Relaxed structures from a DFT study of the aqueous cleavage of the Si-Ge bond of Si(GeH3)(SiH3)(OH)-GeH3 (a cluster model of SiGe) by OH⁻; 3 further explicit waters

They can include metastable forms and fragments. Learned potentials proposed many of the starting structures.

The reactants' complex (2 Ge, 17 H, 5 O and 2 Si atoms, charge -1, singlet), relaxed in B3LYP-D4 in a continuum of water:
26
pbc="F F F"
O -0.828 0.358 -0.123
Si 0.74 0.164 -0.485
Si 1.631 1.963 -1.721
Ge 1.121 -1.832 -1.776
Ge 2.085 -0.067 1.499
O -1.378 1.124 2.354
O -2.236 -1.51 2.842
O -2.187 2.185 -1.48
O -2.249 -1.868 0.047
H -1.151 0.875 1.408
H 1.48 3.259 -1.002
H 0.97 2.113 -3.049
H 3.086 1.754 -1.968
H 0.421 -1.785 -3.156
H 2.625 -2.082 -2.044
H 0.577 -3.09 -1.051
H 1.702 -1.331 2.309
H 1.914 1.138 2.459
H 3.595 -0.178 1.18
H -0.528 1.355 2.759
H -1.923 -0.578 2.809
H -2.273 -1.759 1.891
H -2.146 1.913 -2.407
H -1.676 1.479 -0.986
H -1.66 -2.575 -0.257
H -1.709 -1.026 -0.054

The products' complex (2 Ge, 17 H, 5 O and 2 Si atoms, charge -1, singlet), relaxed in B3LYP-D4 in a continuum of water:
26
pbc="F F F"
O -0.555 0.605 0.861
Si -0.913 -0.785 0.149
Si -2.689 -0.589 -1.395
Ge -1.457 -2.439 1.824
Ge 1.882 1.989 -1.839
O 2.614 -1.549 0.77
O 0.329 -1.435 -0.765
O 1.842 0.821 1.867
O -1.558 2.824 -0.14
H 1.18 -1.558 -0.275
H -3.909 -0.033 -0.743
H -2.352 0.309 -2.537
H -3.073 -1.909 -1.975
H -0.258 -2.712 2.773
H -2.632 -2.014 2.744
H -1.856 -3.821 1.243
H 0.447 1.697 -2.308
H 2.631 0.67 -1.596
H 2.617 2.799 -2.924
H 2.424 -0.69 1.233
H 1.844 2.809 -0.538
H 2.536 -2.227 1.458
H 0.903 0.774 1.485
H 2.27 1.541 1.379
H -1.164 1.977 0.234
H -1.103 2.945 -0.985

An intermediate (2 Ge, 17 H, 5 O and 2 Si atoms, charge -1, singlet), relaxed in B3LYP-D4 in a continuum of water:
26
pbc="F F F"
O 0.674 -0.11 1.774
Si 1.2 -0.866 0.401
Si 0.017 -2.885 0.092
Ge 3.55 -1.189 0.68
Ge -2.128 -0.052 -1.883
O 1.016 0.108 -0.94
O 1.021 2.843 -0.471
O -1.664 2.936 0.183
O -1.896 0.667 1.721
H -0.289 0.155 1.802
H -1.422 -2.751 0.444
H 0.598 -3.931 0.98
H 0.12 -3.376 -1.309
H 4.141 -1.977 -0.508
H 4.294 0.162 0.768
H 3.858 -1.984 1.968
H -3.053 -0.533 -0.664
H -2.799 1.406 -1.968
H -3.05 -0.693 -3.019
H 0.102 0.049 -1.369
H 1.584 3.017 0.298
H 1.109 1.874 -0.634
H -0.702 2.951 -0.044
H -2.094 2.585 -0.618
H -2.353 0.074 1.098
H -1.832 1.52 1.218

An intermediate (2 Ge, 17 H, 5 O and 2 Si atoms, charge -1, singlet), relaxed in B3LYP-D4 in a continuum of water:
26
pbc="F F F"
O -0.672 -0.915 -0.914
Si 0.261 -0.42 0.402
Si -0.59 -0.389 2.594
Ge 2.65 -0.163 0.229
Ge 0.633 -3.001 0.719
O -0.093 1.324 0.021
O -1.979 0.911 -2.726
O -2.684 2.065 -0.252
O 0.538 2.165 -2.481
H 0.338 1.928 0.644
H -1.859 -1.173 2.671
H -0.902 0.954 3.176
H 0.372 -1.046 3.525
H 3.183 1.298 0.258
H 3.398 -0.918 1.358
H 3.182 -0.77 -1.098
H 1.534 -3.552 1.885
H -0.664 -3.874 0.907
H 1.286 -3.718 -0.521
H -1.087 -0.224 -1.474
H -2.403 1.36 -1.962
H -1.133 1.396 -2.84
H -3.226 1.471 0.288
H -1.746 1.801 -0.058
H 1.267 1.615 -2.806
H 0.397 1.872 -1.542
